Computed values

alpha-quartz SiO2 [P3221], Tc on Si's site, net spin 1 μB at charge +2 and 2 μB at charge +1 / HISS / mass-weighted atomic displacement between the relaxed +2 and +1 charge states: 2.21 amu^½ Å / ΔR_max between charge states +2 and +1: 0.25 Å
clean Si(100)-p(2×2) buckled-dimer surface after addition of 13.5 H atoms per nm², recoil ejection of H from the surface, T = 0 K, cell area A = 1.18 nm², outward recoil ⊥ surface, outermost H bound to 1 surface Si / r2SCAN+rVV10 on r2SCAN geometries (remark: the same calculation in r2SCAN missed its lab check on differences between elements' cohesive energies) / unrelaxed removal energy of neutral H (all atoms fixed): 3.83 eV
amorphous In-Ga-Zn oxide (In:Ga:Zn = 1:4:1), Ga atom (with a share of the trapped electrons; neighbours O at 1.89, 1.90 and 1.93 Å; nearest metal In at 2.76 Å; 2.39 Å from the defect) at interstitial H (charge -1; as a hydroxyl; nearest metals Ga at 2.4 Å, Zn at 2.4 Å, Ga at 2.5 Å, Ga at 2.5 Å and In at 2.8 Å) / r2SCAN ΔSCF (remark: not checked against measurements; a learned potential made the glass; metals trap two of the electrons, and in HSE06 such forms are almost never as stable as charge +1; without the cell's charged background, about 0.2 eV higher per unit of positive charge) / ΔBE(Ga 2p) relative to the Ga mean in the defect-free film: -0.34 eV
single Ti atom adsorbed at the B step edge (triangular microfacet) of Mg(0001) / transition-state theory on PBEsol with r2SCAN+rVV10's prefactor (remark: the same calculation in r2SCAN+rVV10 missed its lab check on barriers; the adatom is metastable, as it's lower once it enters or rearranges the surface; only a scale, as the barrier is under 3 kT) / jump rate per path parallel to the step at its foot, 250 °C: 2.5e+11 s⁻¹ / jump rate per path parallel to the step at its foot, 400 °C: 4.1e+11 s⁻¹
polar orthorhombic (Pca21) HfO2 with Al on 6.25% of the cation sites and V on 6.25% of the cation sites, stress-free, one quasi-random Hf28Al2V2O64 cell, uniform polarization reversal with oxygen crossing the cation planes, through Pbcm / r2SCAN+rVV10 (remark: not checked against measurements) / ferroelectric switching energy barrier: 136.1 meV per formula unit / E_reversed − E_initial (dopants fixed in place): -8.5 meV per formula unit / spontaneous polarisation along c, taken as half the switched charge: 90.2 μC cm⁻²
WF6 on the unpassivated, W-terminated (0001) surface of WC, coverage 1.14 per nm², reacted: split into WF4 (on W) and 2 × F (on W), 2 W-F bonds opened / r2SCAN+rVV10 (remark: this method missed its lab check; other products may be lower) / reactive chemisorption energy, gas-phase reference (negative = exothermic): -3.30 eV
SiH2CH3 adsorbed on Si-terminated tetragonal MoSi2(112) precovered with 12.1 O per nm², 1.24 nm² cell / optB88-vdW//rev-vdW-DF2 (remark: the same calculation in rev-vdW-DF2 missed its lab check on clean surfaces; the surface itself rearranges; the layer has a lower arrangement that the search missed; may include a further rebuilding of the surface) / formation energy E_f with respect to gaseous CH4, SiH4 and H2: -0.13 eV / ΔE_ads relative to the clean surface (positive = weaker adsorption): 0.53 eV
beta-silicon nitride, P-for-Si substitution paired with a Ti-for-Si substitution, charge -2, C1 symmetry, local vibrational mode: the only one found about its light atoms, mostly of atoms other than the defect's P, in a phonon gap / r2SCAN (remark: its lab check passed, but had no case like this) / harmonic ¹⁴N → ¹⁵N isotope shift for an N atom 1.74 Å from the defect P atom: -13.2 cm^-1
HI* → H* + I* on C6H6-precovered Mo(110) (1.7 C6H6/nm²), A = 1.75 nm² / harmonic transition-state theory on RPBE//rev-vdW-DF2 / 200 °C forward rate constant, log10(k/s⁻¹): 12.4 / 300 °C forward rate constant, log10(k/s⁻¹): 12.5 / 400 °C forward rate constant, log10(k/s⁻¹): 12.6 / log10 of the reverse rate constant in s⁻¹ at 300 °C, per site at unit coverages: -7.4
zinc-blende gallium arsenide [F-43m, cubic], O-for-As substitution paired with a H interstitial defect, N↑ − N↓ equivalent to 1 μB at q = +1 and 0 μB at q = 0, higher-lying local minimum at q = 0 / DD-r2SCAN (remark: one charge is never the lowest (negative U); it has rearranged away from the named sites; one vibration describes it poorly; from an extrapolated curve; such barriers missed their lab check, and real ones can be far lower) / classical hole-capture energy barrier from the crossing of the configuration-coordinate curves, initial charge 0: 0.07 eV / Eb (Marcus), hole capture, q = 0: 0.01 eV
Ta(NtBu)(NEt2)3 adsorbed on bare AlN(10-10), molecular adsorbate, areal density 0.59 nm⁻² / r2SCAN+rVV10 (remark: partly dissociated, with a bond stretched by over 18%) / minimum Ta-N distance between adsorbate Ta and surface N: 2.12 Å / minimum N-Al distance between adsorbate N and surface Al: 1.95 Å / largest adsorption-induced change in Ta-N bond length: 0.375 Å / largest adsorption-induced change in C-N bond length: 0.037 Å / largest adsorption-induced change in C-H bond length: -0.011 Å
ZrO2 [Pca21], interstitial Si / DD-RSH-CAM (remark: a lower state may be missing; the guest may have taken a host atom's site; this method missed its lab check) / lower end of the stable charge-state range: -4 e
SiH2Cl2* → SiHCl2* + H* step on RhSi(011) with Si termination, MnP prototype, axes b < a < c, and 8.8 Cl per nm² preadsorbed, A = 1.58 nm² / harmonic transition-state theory on optB88-vdW//rev-vdW-DF2 (remark: the same calculation in rev-vdW-DF2 missed its lab check on clean surfaces' barriers; the layer rearranges into a higher form than its reference, and a lower one may exist; an adsorbed state may be short-lived) / log10 of the reverse rate constant in s⁻¹ at 300 °C, per site at unit coverages: 3.8
bare Ag(111), ordered monolayer of the carboxylic acid C11H5F17O2 (R-COOH → RCOO* + ½ H2, R = 1H,1H,2H,2H-perfluorodecyl), 2.78 molecules per nm², 1 per cell / BEEF-vdW on rev-vdW-DF2 geometries (remark: not checked against measurements) / grafting energy per molecule from the vapour onto the ungrafted surface (favourable when negative): -0.92 eV / WF of the uncoated surface: 4.65 eV
Y impurity at the coincidence interface of (111)-oriented Cu and (0001)-oriented Ru, 0.72 nm² of interface per solute atom, supercell with 13:12 surface cells, rotation angle 16.1°, in-plane strains in Ru of -2.7% and -2.7% / PBEsol (remark: the same calculation in r2SCAN missed its lab check; an idealized interface, with no sites tried inside the Ru; the conductor would break within itself first) / change in ideal work of separation per segregant atom, Rice-Wang thermodynamic model, segregant on the Cu fracture surface (negative if embrittling): -0.82 eV
atomic I adsorbed on Ni/Si-terminated NiSi(111) precovered with 1.9 dmap per nm², 1.54 nm² cell, dmap: 1-dimethylamino-2-propoxide / rev-vdW-DF2 (remark: the layer has a lower arrangement that the search missed) / nearest surface Si distance from adsorbate I: 2.57 Å
oxygen vacancy (V_O) close to the interface between amorphous ZrO2 and amorphous SiO2, in the amorphous ZrO2, 1.2 Å away from interface 1 / HISS (remark: one site in one model; the glass itself may hold the carrier; the defect moves or rebonds away from this site; a lower structure may be missing; the same calculation in HSE06 missed its lab check) / (+2/0) charge transition level above the VBM of amorphous ZrO2: 4.99 eV
Co [Fm-3m], interstitial P, ferromagnetic, most stable site, P next to 6 Co / RPBE / closest P-Co contact: 2.07 Å / shortest distance from P to any Co site of the undistorted host lattice: 1.78 Å
the aqueous cleavage of the Si-O bond of Si(CH3)3-OH (a cluster model of a low-k organosilicate) by acid hydrolysis with H3O⁺, 3 further explicit waters, etchant at 1 mol/L, direct path with no adduct / PBE0-D3(BJ)/SMD//B3LYP-D4 (remark: this method missed its lab check; probably too high, as the hydronium must stay beside the bond) / Gibbs free energy of association of the separated reactants into the reactant complex at 25 °C: 24.7 kJ mol⁻¹ / Gibbs energy of the transition state relative to the separated reactants (Si-O forms and Si-O breaks, 25 °C): 73.1 kJ/mol
gaseous Ni(NH2)2 / r2SCAN-D4//ωB97X-D3(BJ) (remark: the singlet is spin-contaminated, so the true gap may be twice this) / relative energy of the singlet (triplet taken as zero): 14.9 kJ mol⁻¹
HCl dissociation (HCl* → Cl* + H*) on Al/Rh-terminated RhAl(110) carrying 8.9 preadsorbed O per square nanometre, A = 1.01 nm² / harmonic transition-state theory on rev-vdW-DF2 (remark: this method missed its lab check on clean surfaces' barriers; the surface itself rearranges; an adsorbed state may be short-lived; only a state on top of the layer, and a chemisorbed one may have been missed; the saddle has no imaginary mode on a rigid slab; may include a further rebuilding of the surface) / 200 °C forward rate constant, log10(k/s⁻¹): 11.9 / 300 °C forward rate constant, log10(k/s⁻¹): 11.9 / 400 °C forward rate constant, log10(k/s⁻¹): 11.9
Cu2O (copper(I) oxide) [Pn-3m, cubic], Rh-for-Cu substitution / HSE06 / highest stable charge q: 1 e / lower end of the stable charge-state range: -1 e
O-doped 2H-MoS2 (P63/mmc, 6.25% of S sites substituted, 2.3×10²¹ cm⁻³), ordered uncharged dopants in a bulk layered crystal, r2SCAN+rVV10-optimized lattice of the undoped material, spin-orbit effects ignored / HSE06 on r2SCAN+rVV10 geometries (remark: not checked against measurements) / ΔE of the lowest split CBM level (doped minus undoped): 0.052 eV / Bloch spectral weight of the lowest-lying level of the split CB edge: 71 % / shift with doping of the next-to-lowest level of the split conduction band minimum (CBM): 0.209 eV / spectral weight of the second-lowest CBM-derived level: 24 %
the reaction Al(CH2CHCH2)(N(CH3)2)* → Al(N(CH3)2)* + CH2CHCH2* on Al-terminated Ni2Al3(10-11) / harmonic transition-state theory on optB88-vdW//rev-vdW-DF2 (remark: the same calculation in rev-vdW-DF2 missed its lab check on barriers; the barrier may be too low, as DFT didn't follow the whole path) / 200 °C forward rate constant, log10(k/s⁻¹): 2.5 / 300 °C forward rate constant, log10(k/s⁻¹): 4.5 / 400 °C forward rate constant, log10(k/s⁻¹): 5.9 / log10 of the reverse rate constant in s⁻¹ at 300 °C, per site at unit coverages: 5.0